Calculated properties

[r2SCAN] Zn at the Σ7 (321)[-111] symmetric tilt grain boundary in fcc Rh, substituting for Rh 2.4 Å from the boundary plane, one solute atom per 0.81 nm² (remark: this method missed its lab check): segregation energy relative to a substitutional site in bulk Rh (negative = favorable segregation) = -0.05 eV
[ωB97M-V/SMD//B3LYP-D4] reaction in which HF2⁻ cleaves the Mo–N bond of MoO2(OH)-NHMoO2OH, a model fragment of an oxidised molybdenum nitride surface, in an aqueous medium, 3 additional explicit waters, etchant concentration 1 mol L⁻¹, via initial coordination of the entering ligand to the metal, not the lowest route located (remark: this method missed its lab check; the metal has fewer neighbors than in many solids, so may react far more easily than its film; the metal may hold too few waters; ωB97M-V's barriers on metals are below measured ones; forms with a further bridge, which can be much lower, were left out): free energy of activation ΔG_act (25 °C, max. rise from reactants or any prior minimum) = 36.5 kJ/mol
[HISS] Si(001) surface covered with Si4O5N2, Si dangling bond (backed by three Si, a centre of the Pb family) with added SH near the interface, 0.9 Å deep in Si, measured from interface 1 (remark: one site in one model; the site was built around H, so may be tight; a lower structure may be missing; not checked against measurements): passivation reaction energy (negative if exothermic) exchanging atoms with orthorhombic S8 and H2 molecules (Fermi level at mid-gap of Si) = 0.12 eV, energy change on passivation by H2S, giving off 1/2 H2, with the Fermi level at the centre of the silicon band gap (negative if energy is released) = 0.62 eV
[HSE06 ΔSCF] amorphous Al2O3 on amorphous InGaZn4O7, Zn atom (bonded to 3 O at 1.91 to 1.97 Å and 1 F at 2.07 Å; bonded to the added F; 1.5 Å into the amorphous InGaZn4O7 from the interface) at an O vacancy with added F (charge +1; 0.3 Å into the amorphous Al2O3 from the interface) in a stack (remark: atoms' shifts narrowly missed their lab check; one small model of the interface): ΔBE(Zn 2p) vs. the interior mean of defect-free amorphous InGaZn4O7 = 0.77 eV
[HSE06] alpha-Al2O3 in R-3c, Mg on Al's site next to Zn on Al's site, charge 0, spin 1, about C1 symmetry, nucleus: O with 3 Al at 1.86 to 1.95 Å and 1 Zn at 2.07 Å, 2.55 Å from the atom with the most spin: oxygen-17 hyperfine interaction tensor eigenvalue closest to zero = 1.28 MHz, oxygen-17 hyperfine interaction tensor eigenvalue with the middle absolute value = -4.68 MHz, principal component of A(¹⁷O) with the largest absolute value = -36.3 MHz, core correction A_1c to the ¹⁷O Fermi-contact hyperfine coupling = 11.9 MHz
[r2SCAN with HSE06 band edges] ordered Ga0.75Al0.25P in P-43m, cubic, Nb incorporated on the Ga sublattice, ordered phase of the alloy, optimal growth conditions for incorporation, chemical potentials of -1.22 eV (Nb) and -0.06 eV (Ga) relative to their elemental references (remark: the defect may not keep this charge in a larger cell; not checked against measurements): E_form at the VBM (q = -2) = 7.76 eV
[DD-PBE0 on HSE06 geometries] monoclinic HfO2, Ca incorporated on the Hf sublattice complexed with an O vacancy, net charge +1, electron spin 1/2, host O site with 3 bonds to Hf averaging 2.08 Å, symmetry close to C1 (remark: this charge is never the stable one): integrated spin density summed over all Ca sites = 0.00 electrons, integrated spin density summed over all Hf sites = -0.03 electrons, integrated spin density summed over all O sites = 1.03 electrons
[LDA] antipolar o-Hf0.5Zr0.5O2 (Pbca) with Ti substituted at 12.5% of the cation sites, coherent with the (111) plane of the polar phase at 0% biaxial strain, in its own most stable orientation, one SQS supercell (Hf14Zr14Ti4O64) (remark: not checked against measurements): relative energy (polar Pca2_1 film = 0) = -12.2 meV per formula unit
[HSE06] c-BN, interstitial Pt atom (remark: a lower state may be missing; the guest may have taken a host atom's site; a further charge may be stable; this method missed its lab check): lowest stable charge state = -1 e
[HSE06] bixbyite In2O3, Rh incorporated on the In sublattice, charge +2, spin 1, on the In site with 6 O at a mean 2.18 Å, about Ci symmetry, nucleus: O with 1 Rh at 2.02 Å and 3 In at 2.22 to 2.28 Å, 2.02 Å from the atom with the most spin, mean of 2 alike: isotropic part of the ¹⁷O hyperfine tensor = -0.23 MHz, axial component of the ¹⁷O hyperfine tensor, (A∥ − A_iso)/2 = -2.29 MHz, nuclear quadrupole coupling constant of ¹⁷O = -5.51 MHz, EFG asymmetry (V_xx − V_yy)/V_zz = 0.14, Voronoi spin population of the atom = 0.005 electrons
[HSE06 (partly with r2SCAN force constants) + T-matrix and Boltzmann transport] 4H-SiC, Al incorporated on the C sublattice, 4H, h-site C, charge +4, 1 unpaired electron, Al relaxed away from the site like an interstitial beside a vacancy, defect density 1e20 cm⁻³, without free-carrier scattering, averaged over crystal directions (remark: the same calculation in r2SCAN missed its lab check on dopants that give free carriers; the defect's scattering is probably a little low; leaves out scattering by the defect's spin or reorientation; rough, as its electronic state depends on the k-points): phonon thermal conductivity at room temperature with mean free paths limited to 20 nm by boundary scattering = 20.9 W m⁻¹ K⁻¹, phonon thermal conductivity at room temperature with mean free paths limited to 100 nm by boundary scattering = 37.5 W m⁻¹ K⁻¹, phonon thermal conductivity at room temperature with mean free paths limited to 1000 nm by boundary scattering = 57.0 W m⁻¹ K⁻¹
[ωB97X-D3(BJ)] gaseous Cr(CO)4(PF3), name: tetracarbonyl(trifluorophosphine)chromium: zero point energy (ZPE) = 1.230 eV
[HSE06] V_Si near the fully strained Si0.5Ge0.5/Si(001) heterointerface, 7.5 Å into Si from interface 1, 4-fold Si-coordinated site (remark: one site in one model; this method missed its lab check): effective correlation energy U_eff at charge state +1 = 0.06 eV, effective correlation energy U_eff at charge state 0 = 0.59 eV, effective correlation energy U_eff at charge state -1 = 0.13 eV
[HSE06] Zn_Si point defect close to the interface of amorphous SiO2 on amorphous InGaZnO4, 1.0 Å deep in the a-SiO2 layer measured from interface 1, bonded to 4 O (remark: one site in one model; a metastable level; not converged with the cell's size; this method missed its lab check): trap energy E_T − E_V for the -1/-2 transition, with respect to the a-SiO2 valence band = 1.64 eV, depth of the (-1/-2) defect level below the conduction band edge of amorphous SiO2 = 5.83 eV
[PBEsol on r2SCAN geometries] W in Im-3m, cubic, vacancy-mediated Cd diffusion, occupying the W lattice site, associated with a missing W atom (remark: the same calculation in r2SCAN missed its lab check on differences between solutes): diffusion activation energy at the equilibrium vacancy concentration = 4.72 eV, Q at fixed vacancy concentration = 1.31 eV
[PBE0-D3(BJ)//ωB97X-D3(BJ)] gaseous TaCl4(Me-amd), name: tetrachloro(N,N'-dimethylacetamidinato)tantalum (remark: not checked against measurements): vertical IP = 8.62 eV, IP_ad = 8.10 eV, VEA = 1.63 eV, adiabatic electron affinity (AEA) = 1.84 eV, first VDE of the corresponding monoanion = 2.07 eV
[HSE06] α-quartz SiO2, S incorporated on the O sublattice complexed with an interstitial Li atom, total magnetization (μB): 0 for q = +1, 1 for q = 0 (remark: one charge is never the lowest (negative U); the pair isn't bound at some charges): (0/+1) level relative to the valence band maximum = 6.88 eV, (0/+1) level's depth below the conduction band minimum = 0.95 eV
[r2SCAN+rVV10//rev-vdW-DF2] reaction SiH2I2* → SiH2I* + I* on Ru/Si-terminated CsCl-type RuSi(110) precovered with 14.4 Si per nm², 0.97 nm² surface supercell (remark: the same calculation in rev-vdW-DF2 missed its lab check on clean surfaces' barriers; the surface itself rearranges): reverse reaction barrier with respect to separately adsorbed products = 1.34 eV
[HSE06 on HSE06+D3(BJ) geometries] amorphous HfO2 on monolayer WSe2, Hf atom (bonded to 5 O at 2.00 to 2.11 Å; 2.0 Å from the defect's centre; 6.2 Å into the amorphous HfO2 from the interface) at an O vacancy (charge 0; 6.4 Å into the amorphous HfO2 from the interface) in a stack (remark: one small model of the interface): hafnium partial atomic charge (IAO scheme, ground state) = 1.31 e
[rev-vdW-DF2] interstitial fluorine just below the aluminum-terminated (100) surface of NiAl, F coverage 10.6 atoms/nm² (7 per cell), most weakly bound atom at its most stable site 2.15–4.3 Å below the surface, the rest staying adsorbed (remark: this method missed its lab check on pure metals; reference state: metastable, as a structure with a displaced host atom lies lower): energy with respect to surface-adsorbed F = 4.16 eV
[HSE06-D3(BJ)//r2SCAN+rVV10] adsorbate-free CaO(100), reaction CaCl2(TMEDA)* + 2 H* (on O) → Ca vacancy holding 2 H + CaCl2(TMEDA)(g) (TMEDA = tetramethylethylenediamine) at a top Ca atom (originally bonded to 5 O), surface unit cell of 1.37 nm² (remark: not checked against measurements; a state may be metastable): energy required for desorption of the etch product = 3.86 eV
[harmonic transition-state theory on r2SCAN+rVV10//rev-vdW-DF2] elementary step MoO2I2* + Al* → MoO2I* + AlI* on Mo(111) (remark: the same calculation in rev-vdW-DF2 missed its lab check on barriers; a bond is so stretched that an adsorbate may be little more than its pieces; the barrier may be far too high, as the path may not begin at the reactant's lowest pose): log10 of the site-normalized forward rate constant in s⁻¹ at unit coverages, 200 °C = 0.4, log10 of the site-normalized forward rate constant in s⁻¹ at unit coverages, 300 °C = 2.5, log10 of the site-normalized forward rate constant in s⁻¹ at unit coverages, 400 °C = 4.1
[r2SCAN+rVV10] Cu(110) with adsorbed BCl3 and no other surface species or termination layer, molecular adsorption, coverage 0.93 nm⁻²: surface deformation energy = 0.08 eV, deformation energy of the adsorbate = 1.94 eV, interaction energy between the deformed adsorbate and the deformed surface = -3.41 eV, E_c^nl contribution to E_ads = -0.46 eV, adsorption ΔZPE = -0.02 eV, highest adsorbate harmonic frequency = 649 cm-1
[r2SCAN-D4//ωB97X-D3(BJ)] vapor-phase conversion of SiH2I2 and Al(C2H5)3 into SiH2ICH2CH3 and Al(C2H5)2I by exchange of ligands (remark: not checked against measurements): singlet TS enthalpy relative to isolated reactants (T = 298 K) = 44.5 kJ/mol